Simulation summary

Task: estimate the GGA-PBEsol result for RhCu2Al in No. 99.
Answer: bulk resistivity at room temperature 11 μΩ cm